a free-standing (111) film of 5 cation layers cut from polar orthorhombic (Pca21) HfO2, polar axis c, with 5 H2O taken up on each face per 45 Å² cell / r2SCAN+rVV10 (remark: not checked against measurements) / projection of the mid-slab polar displacement onto its bulk direction, normalized by the bulk magnitude: 73 % / abs. IP polar displacement, cations vs. anions, film center: 0.213 Å / relative cation–anion displacement at the centre of the film (positive for cations shifted towards the positive surface): 0.065 Å
gaseous TaCl5(py)⁺, doublet, cation of: pentachloro(pyridine)tantalum / ωB97X-D3(BJ) / highest Cl Hirshfeld spin population: 0.50 / Hirshfeld spin population on the pyridine ligand: 0.00
amorphous In-Ga-Zn oxide (In:Ga:Zn = 4:2:3), In atom (bonded to 5 O; to 6 O without the defect; 2.98 Å from the defect) at interstitial H (charge -1; as a hydroxyl; nearest metals Zn at 2.3 Å, Zn at 2.5 Å, Zn at 2.7 Å, In at 2.7 Å and In at 2.8 Å) / HSE06 on r2SCAN geometries (remark: such values missed their lab check, which had only other elements; a learned potential made the glass; it may ionize in a larger cell; metals trap two of the electrons, and in HSE06 such forms are almost never as stable as charge +1) / ¹¹⁵In quadrupole coupling C_Q (eQV_zz/h): 286 MHz
the reaction SiCl2F2* → SiClF2* + Cl* on Si-terminated C49-TiSi2(021) (axes a < c < b) / harmonic transition-state theory on rev-vdW-DF2 (remark: this method missed its lab check on barriers; the saddle is mainly another motion than the bond's breaking) / log10(k$_{f}$/s⁻¹) at 200 °C: 6.9 / log10(k$_{f}$/s⁻¹) at 300 °C: 7.8 / log10(k$_{f}$/s⁻¹) at 400 °C: 8.4 / log10 of the reverse rate constant in s⁻¹ at 300 °C, per site at unit coverages: -1.6 / log10 of the reactive sticking probability at 300 °C: -6.1